Calculated properties

LiAl5Sb4Te2 (space group C2)
functional: r2SCAN+rVV10
calculated band gap: 1.62 eV